Calculated properties

Within r2SCAN+rVV10, ordered BaTe0.5Se0.5 in R-3m, #166 is found to have a second-order elastic constant C11 of 62.2 GPa, a second-order elastic constant C12 of 19.3 GPa, a second-order elastic constant C13 of 27.0 GPa, a second-order elastic constant C33 of 54.5 GPa, a second-order elastic constant C44 of 29.9 GPa and a second-order elastic constant C14 of 11.1 GPa.
Within r2SCAN meta-GGA, CuMg14ZnO16 in Pmmm, #47 is found to have a second-order elastic constant C44 of 143 GPa, a second-order elastic constant C55 of 141 GPa and a second-order elastic constant C66 of 150 GPa.
Within r2SCAN meta-GGA, PbYCuS3 in Pnma is found to have a second-order elastic constant C11 of 112 GPa, a second-order elastic constant C12 of 26.9 GPa, a second-order elastic constant C13 of 38.1 GPa, a second-order elastic constant C22 of 129 GPa, a second-order elastic constant C23 of 42.7 GPa and a second-order elastic constant C33 of 82.8 GPa.
Within r2SCAN+rVV10, CuV2F12 in P-1 is found to have a second-order elastic constant C24 of 4.7 GPa, a second-order elastic constant C25 of -1.8 GPa, a second-order elastic constant C26 of 9.0 GPa, a second-order elastic constant C34 of 1.4 GPa, a second-order elastic constant C35 of 0.5 GPa and a second-order elastic constant C36 of -2.7 GPa.